DFT results

When K$_{4}$Po$_{3}$ (space group P6$_{3}$/mmc, hexagonal) is calculated with r²SCAN+rVV10, the mass density is 4.07 g cm⁻³, the formation energy with respect to competing phases is 67 meV/atom and the E$_{coh}$ per atom is 2.48 eV per atom.

We ran DFT-r2SCAN on Na2HfSb2 (space group P-3m1) and found that its mass density is 5.66 g cm⁻³, its formation energy with respect to competing phases is 110 meV/atom, its E$_{coh}$ per atom is 3.20 eV per atom and its D(E$_{F}$) is 0.09 per eV per atom.

We ran DFT-PBEsol on Ca$_{3}$YS$_{4}$ (space group I4/mmm, tetragonal) and found that its mass density is 3.25 g cm⁻³ and its D(E$_{F}$) is 0.22 per eV per atom.

We ran r²SCAN+rVV10 on Sr$_{2}$TaCu$_{3}$P$_{4}$ (space group P-3m1, trigonal) and found that its mass density is 5.69 g cm⁻³, its formation energy with respect to competing phases is 70 meV/atom, its E$_{coh}$ per atom is 4.65 eV per atom and its D(E$_{F}$) is 0.04 per eV per atom.

We ran r²SCAN+rVV10 on PaTe (space group Pm-3m, cubic) and found that its mass density is 11.19 g cm⁻³, its formation energy with respect to competing phases is 36 meV/atom, its E$_{coh}$ per atom is 5.48 eV per atom and its D(E$_{F}$) is 0.98 per eV per atom.

We ran DFT-r2SCAN on Li$_{3}$AlF$_{6}$ (space group C2/m, monoclinic) and found that its mass density is 2.73 g cm⁻³ and its E$_{coh}$ per atom is 4.79 eV per atom.

We ran DFT-r2SCAN on BaCdTe2 (space group P63mc) and found that its mass density is 5.18 g cm⁻³, its formation energy with respect to competing phases is 154 meV/atom and its E$_{coh}$ per atom is 3.10 eV per atom.

We ran r²SCAN+rVV10 on Lu5PtTe4 (space group C2/m) and found that its mass density is 9.68 g cm⁻³, its formation energy with respect to competing phases is 22 meV/atom, its E$_{coh}$ per atom is 5.30 eV per atom and its D(E$_{F}$) is 0.46 per eV per atom.

We ran DFT-r2SCAN on SrP$_{5}$ (space group P2$_{1}$/m, monoclinic) and found that its mass density is 2.95 g cm⁻³, its formation energy with respect to competing phases is 58 meV/atom, its E$_{coh}$ per atom is 3.61 eV per atom and its D(E$_{F}$) is 0.36 per eV per atom.

When Rb$_{4}$Ta$_{3}$SbO$_{12}$ (space group R3m, rhombohedral) is calculated with DFT-HSE06, the mass density is 7.62 g cm⁻³.

When CoSc(BO3)2 (space group P21/c) is calculated with r²SCAN+rVV10, the mass density is 4.18 g cm⁻³, the formation energy with respect to competing phases is 68 meV/atom and the E$_{coh}$ per atom is 6.49 eV per atom.

We ran r²SCAN+rVV10 on ordered NbSI$_{0.5}$Br$_{0.5}$ (space group Imm2, orthorhombic) and found that its mass density is 5.30 g cm⁻³ and its E$_{coh}$ per atom is 4.92 eV per atom.

When MoB (space group Pnma) is calculated with DFT-r2SCAN, the mass density is 8.58 g cm⁻³, the formation energy with respect to competing phases is 42 meV/atom, the E$_{coh}$ per atom is 6.39 eV per atom and the D(E$_{F}$) is 0.52 per eV per atom. Experiment gives MoB (tetragonal, I41/amd) a density of 8.77 g/cm³ (X-ray density).

We ran r²SCAN+rVV10 on ZnGaBiTe (space group R3m, rhombohedral) and found that its mass density is 6.56 g cm⁻³, its formation energy with respect to competing phases is 39 meV/atom and its E$_{coh}$ per atom is 2.67 eV per atom.

When Y$_{2}$AgHg$_{3}$ (space group Pmm2, orthorhombic) is calculated with r²SCAN+rVV10, the mass density is 10.72 g cm⁻³, the E$_{coh}$ per atom is 2.84 eV per atom and the D(E$_{F}$) is 0.51 per eV per atom.

We ran DFT-PBEsol on PtOsO$_{4}$ (space group Cmmm, orthorhombic) and found that its mass density is 11.55 g cm⁻³ and its D(E$_{F}$) is 0.49 per eV per atom.

When LiPaO$_{3}$ (space group R3c, rhombohedral) is calculated with DFT-PBEsol, the mass density is 7.31 g cm⁻³.

We ran r²SCAN+D4 on Sb$_{2}$PoTe$_{2}$ (space group P-3m1, trigonal) and found that its mass density is 6.82 g cm⁻³ and its formation energy with respect to competing phases is 30 meV/atom.

When Tb$_{2}$Mg$_{3}$Si$_{3}$O$_{12}$ (space group Iba2, orthorhombic) is calculated with DFT-r2SCAN, the mass density is 5.17 g cm⁻³.

When CaBeAs$_{2}$ (space group I4/mmm, tetragonal) is calculated with DFT-r2SCAN, the mass density is 4.34 g cm⁻³, the formation energy with respect to competing phases is 32 meV/atom, the E$_{coh}$ per atom is 3.68 eV per atom and the D(E$_{F}$) is 0.14 per eV per atom.

When GaSn$_{2}$I$_{5}$ (space group I4/mcm, tetragonal) is calculated with r²SCAN+rVV10, the mass density is 5.49 g cm⁻³, the formation energy with respect to competing phases is 65 meV/atom and the E$_{coh}$ per atom is 2.58 eV per atom.

When MnFeN$_{2}$ (space group P4/mmm, tetragonal) is calculated with DFT-r2SCAN, the mass density is 6.34 g cm⁻³, the formation energy with respect to competing phases is 123 meV/atom, the E$_{coh}$ per atom is 4.61 eV per atom and the D(E$_{F}$) is 0.68 per eV per atom.

We ran DFT-r2SCAN on WOsBe (space group Ima2, orthorhombic) and found that its mass density is 17.26 g cm⁻³, its formation energy with respect to competing phases is -47 meV/atom, its E$_{coh}$ per atom is 6.87 eV per atom and its D(E$_{F}$) is 0.58 per eV per atom.

We ran DFT-r2SCAN on NaLi$_{3}$FeH$_{6}$ (space group R-3m, rhombohedral) and found that its mass density is 1.72 g cm⁻³, its formation energy with respect to competing phases is -1 meV/atom and its E$_{coh}$ per atom is 2.59 eV per atom.